DFT results

Task: estimate the r2SCAN+rVV10 and r2SCAN result for Sr2MgBiP (Cmc21).
Answer: mean longitudinal polar phonon 24 meV

Task: estimate the r²SCAN result for thorium oxyselenide (P4/nmm).
Answer: mean longitudinal polar phonon 42 meV

Task: estimate the r²SCAN result for alpha-gallium oxyhydroxide.
Answer: mean longitudinal polar phonon 83 meV

Q: What does r2SCAN+rVV10 and r2SCAN give for CsErCdTe3 (Cmcm)?
A: The mean longitudinal polar phonon is 16 meV.

Task: estimate the r²SCAN result for fergusonite lanthanum niobate.
Answer: mean longitudinal polar phonon 58 meV

Task: estimate the r2SCAN+rVV10 and r2SCAN result for CuAu-ordered InAlAs2 (P-4m2).
Answer: mean longitudinal polar phonon 34 meV

Task: estimate the r2SCAN+rVV10 and r2SCAN result for Ag3TaTe2Se2 (Cmm2).
Answer: mean longitudinal polar phonon 18 meV

Task: estimate the r²SCAN result for LiHoSe2 (R-3m).
Answer: mean longitudinal polar phonon 32 meV

Task: estimate the r²SCAN result for NaGe2N3 (Cmc2_1).
Answer: mean longitudinal polar phonon 82 meV

Task: estimate the r²SCAN result for lithium lanthanum tetraphosphate (C2/c).
Answer: mean longitudinal polar phonon 66 meV

Task: estimate the r²SCAN result for alpha-cristobalite silica.
Answer: mean longitudinal polar phonon 104 meV

Task: estimate the r2SCAN+rVV10 and r2SCAN result for CuInSnSe4 (I-4).
Answer: mean longitudinal polar phonon 23 meV

Q: What does r2SCAN+rVV10 and r2SCAN give for SnGe3S4 (Pm)?
A: The mean longitudinal polar phonon is 34 meV.

Task: estimate the r2SCAN+rVV10 and r2SCAN result for Cu3NbTe3S (R3m).
Answer: mean longitudinal polar phonon 25 meV

Task: estimate the r2SCAN+rVV10 and r2SCAN result for BaAgInTe3 (P2_1/m).
Answer: mean longitudinal polar phonon 16 meV

Q: What does r2SCAN+rVV10 and r2SCAN give for Tm2MgSe4 spinel?
A: The mean longitudinal polar phonon is 28 meV.